Simulation summary

SnBiSbTe4 (R3m), freestanding sheet, 2 ML by HSEsol -> theoretical smallest valence-to-conduction band gap at the same k-point 0.654 eV
Sc6In2CN (Fm-3m) by r2SCAN -> B0 109 GPa
Ti3NbN4 (P4/mmm), neutral vacancy on the N sublattice (next to 4 Nb and 2 Ti), calculated in a cell of 32 atoms by PBE -> average DOS within approximately ±0.4 eV of the Fermi level 0.444 states/eV per atom
Sn2Si2S2Te5Se, sheet by PET-OMat-S (machine-learned potential) -> formation enthalpy -0.1 eV per atom
BiTeI (P63mc), sheet, 2 layers by rVV10 -> theoretical energy gap 1.1 eV; vs expt.: bulk BiTeI (P3m1): optical gap 0.45 eV (295 K, indirect edge, includes energy of participating phonon, absorption edge)
CdCl2-type CoCl2, freestanding sheet, 3 ML by r2SCAN+rVV10 -> CBM depth below vacuum 5.4 eV
tetragonal SiS2(110) surface (I-42d), slab thickness = 11.4 Å by PBE -> ionisation energy 6.8 eV
CrZnTe2 (R-3m) by PET-OMat-S (machine-learned potential) (remark: not the ground state) -> B0 51 GPa
Au3CuSn4 (C2/m), (100) surface, 10.8 Å film by PBEsol -> surface energy σ 1.0 J m-2
SnGeSe4, sheet by HSE06 -> ionisation energy 6.3 eV
Te, film, in (10-11) orientation,, ca. 10 Å thick, outermost tellurium exchanged for selenium by LDA -> CBM depth below vacuum 5.0 eV
GeS2O6 (P21/c) by PBE -> cell volume per atom 14 A^3/atom
BiVC2 (P3m1), freestanding sheet, 1-layer slab by LDA -> average DOS within approximately ±0.2 eV of the Fermi level 0.506 states/eV per atom
Zn2SSe (P-4m2), neutral vacancy on the Zn sublattice, pure-element reservoirs, 32-atom supercell by revTPSS (remark: doubtful: it includes the strain energy of another functional's geometry) -> formation energy E_f 3.5 eV
SnS2 (I-42d), neutral vacancy on the Sn sublattice, in the tin-rich limit, using a cell of 30 atoms by PET-MAD-S 1.6 (machine-learned potential) -> formation energy E_f 2.6 eV
Ta3NbAs4P4 (Cm) by PBE -> cell volume per atom 17 A^3/atom